First-principles data

Task: estimate the harmonic transition-state theory on RPBE//rev-vdW-DF2 result for Hacac* → acac* + H* on the Co/Si-terminated CoSi₂(110) surface (Hacac: acetylacetone (enol), acac: acetylacetonate) (remark: the reactant is unbound in this method, so this means little).
Answer: decadic logarithm of the forward rate coefficient in s⁻¹ at 200 °C 9.4, decadic logarithm of the forward rate coefficient in s⁻¹ at 300 °C 10.1 and decadic logarithm of the forward rate coefficient in s⁻¹ at 400 °C 10.7

Task: estimate the harmonic transition-state theory on optB88-vdW//rev-vdW-DF2 result for the elementary step SiH₄* → SiH₃* + H* on the Si termination of TaSi₂(101̄2) at 17.7 nm⁻² Ta precoverage (1.53 nm² surface supercell) (remark: the same calculation in rev-vdW-DF2 missed its lab check on clean surfaces' barriers; an adsorbed state may be short-lived; it may split as it lands; the layer has a lower arrangement that the search missed).
Answer: decadic logarithm of the forward rate coefficient in s⁻¹ at 200 °C 12.3, decadic logarithm of the forward rate coefficient in s⁻¹ at 300 °C 12.4 and decadic logarithm of the forward rate coefficient in s⁻¹ at 400 °C 12.6

Task: estimate the harmonic transition-state theory on optB88-vdW//rev-vdW-DF2 result for the loss of one H atom from adsorbed CH₃NC to the Al/Ru-terminated RuAl(110) surface, leaving CH₂NC* and H* (remark: the same calculation in rev-vdW-DF2 missed its lab check on barriers).
Answer: decadic logarithm of the forward rate coefficient in s⁻¹ at 200 °C 3.2, decadic logarithm of the forward rate coefficient in s⁻¹ at 300 °C 4.7, decadic logarithm of the forward rate coefficient in s⁻¹ at 400 °C 5.8 and log10 of the backward rate constant in site⁻¹ s⁻¹ at 300 °C and unit coverages 6.4

Q: What does harmonic transition-state theory on RPBE//rev-vdW-DF2 give for the reaction MoH2Cp2* → MoH2(Cp)* + (Cp)* on Mo(321) precovered with 1.8 (Cp) per nm² (1.67 nm² surface supercell) (remark: an adsorbate's ring lies on the surface, and has nearly left its metal; an adsorbed state may be short-lived; it may split as it lands; the barrier may be far too high, as the path may not begin at the reactant's lowest pose; may be too fast, as any rise to the separated fragments isn't counted)?
A: The decadic logarithm of the forward rate coefficient in s⁻¹ at 200 °C is 7.8, the decadic logarithm of the forward rate coefficient in s⁻¹ at 300 °C is 8.6 and the decadic logarithm of the forward rate coefficient in s⁻¹ at 400 °C is 9.2.

Q: What does harmonic transition-state theory on optB88-vdW//rev-vdW-DF2 give for the reaction Al(C2H5)3Cl* + ZrCpCl2* → Zr(C2H5)CpCl2* + Al(C2H5)2Cl* on Al-terminated D023-ZrAl3(110) (remark: the same calculation in rev-vdW-DF2 missed its lab check on barriers; further bonds break past the saddle)?
A: The log10 k_fwd (s⁻¹ per site, unit coverages) at 200 °C is -2.6, the log10 k_fwd (s⁻¹ per site, unit coverages) at 300 °C is -0.1 and the log10 k_fwd (s⁻¹ per site, unit coverages) at 400 °C is 1.6.

Task: estimate the harmonic transition-state theory on RPBE//rev-vdW-DF2 result for SiH₃CH₃* dissociation into SiH₂CH₃* and H* on the Si-terminated (112) surface of tetragonal MoSi₂ with 16.9 preadsorbed F atoms per nm² (1.24 nm² surface supercell) (remark: the surface itself rearranges; the layer has a lower arrangement that the search missed; the layer rearranges into a higher form than its reference, and a lower one may exist; may include a further rebuilding of the surface; only an estimate, as no saddle converged; the reactant is unbound in this method, so this means little).
Answer: decadic logarithm of the forward rate coefficient in s⁻¹ at 200 °C -10.6, decadic logarithm of the forward rate coefficient in s⁻¹ at 300 °C -6.9 and decadic logarithm of the forward rate coefficient in s⁻¹ at 400 °C -4.2

Q: What does harmonic transition-state theory on r2SCAN+rVV10//rev-vdW-DF2 give for the reaction Hf(cyclo[CCHCHCHCH])Cp(NH)Cl* → Hf(cyclo[CCHCHCHCH])Cp(NH)* + Cl* on Hf/N-terminated HfN(100) (remark: the same calculation in rev-vdW-DF2 missed its lab check on barriers)?
A: The decadic logarithm of the forward rate coefficient in s⁻¹ at 200 °C is 1.7, the decadic logarithm of the forward rate coefficient in s⁻¹ at 300 °C is 3.5, the decadic logarithm of the forward rate coefficient in s⁻¹ at 400 °C is 4.7 and the log10 of the backward rate constant in site⁻¹ s⁻¹ at 300 °C and unit coverages is -1.7.

Task: estimate the harmonic transition-state theory on RPBE//rev-vdW-DF2 result for the reaction Ir(cod)(Cp)* → Ir(cyclo[CCHCHCHCH])(cod)* + H* on Ir(211) precovered with 1.6 (Cp) per nm² (1.82 nm² cell, cod: 1,5-cyclooctadiene) (remark: an adsorbate's ring lies on the surface, and has nearly left its metal; the barrier may be far too high, as the path may not begin at the reactant's lowest pose; may be too fast, as any rise to the separated fragments isn't counted; the reactant is unbound in this method, so this means little).
Answer: decadic logarithm of the forward rate coefficient in s⁻¹ at 200 °C 4.3, decadic logarithm of the forward rate coefficient in s⁻¹ at 300 °C 5.8 and decadic logarithm of the forward rate coefficient in s⁻¹ at 400 °C 6.8

Q: What does harmonic transition-state theory on rev-vdW-DF2 give for the reaction Al(N(CH3)2)(hfac)* → Al(hfac)* + N(CH3)2* on Al/Cu-terminated θ-CuAl2(101) (hfac: hexafluoroacetylacetonate) (remark: this method missed its lab check on barriers)?
A: The decadic logarithm of the forward rate coefficient in s⁻¹ at 200 °C is 2.7, the decadic logarithm of the forward rate coefficient in s⁻¹ at 300 °C is 4.6, the decadic logarithm of the forward rate coefficient in s⁻¹ at 400 °C is 6.0 and the log10 of the backward rate constant in site⁻¹ s⁻¹ at 300 °C and unit coverages is 9.4.

Q: What does harmonic transition-state theory on RPBE//rev-vdW-DF2 give for the reaction Hf(CH3)Cp2* → Hf(CH3)(Cp)* + (Cp)* on Si-terminated HfSi(210) (axes b < c < a)?
A: The decadic logarithm of the forward rate coefficient in s⁻¹ at 200 °C is 11.2, the decadic logarithm of the forward rate coefficient in s⁻¹ at 300 °C is 11.4, the decadic logarithm of the forward rate coefficient in s⁻¹ at 400 °C is 11.6 and the log10 of the backward rate constant in site⁻¹ s⁻¹ at 300 °C and unit coverages is 4.3.

Q: What does harmonic transition-state theory on RPBE//rev-vdW-DF2 give for loss of one H from adsorbed SiHN(C(CH₃)(NCH(CH₃)₂))(CH(CH₃)₂) to adsorbed SiN(C(CH₃)(NCH(CH₃)₂))(CH(CH₃)₂) plus adsorbed H on Ni/Si-terminated NiSi(010) in the b < a < c setting (remark: may include a sideways shift of the top layer, which this method favours)?
A: The decadic logarithm of the forward rate coefficient in s⁻¹ at 200 °C is 4.0, the decadic logarithm of the forward rate coefficient in s⁻¹ at 300 °C is 5.6 and the decadic logarithm of the forward rate coefficient in s⁻¹ at 400 °C is 6.8.

Q: What does harmonic transition-state theory on RPBE//rev-vdW-DF2 give for the dissociation of SiHCl₃* into SiCl₃* and H* on the Si-terminated NbSi₂(101̄2) surface precovered with 13.7 Si atoms/nm² (1.53 nm² surface supercell) (remark: the layer has a lower arrangement that the search missed; the surface itself rearranges; may be too fast, as any rise to the separated fragments isn't counted; the reactant is unbound in this method, so this means little)?
A: The decadic logarithm of the forward rate coefficient in s⁻¹ at 200 °C is 5.2, the decadic logarithm of the forward rate coefficient in s⁻¹ at 300 °C is 6.4 and the decadic logarithm of the forward rate coefficient in s⁻¹ at 400 °C is 7.2.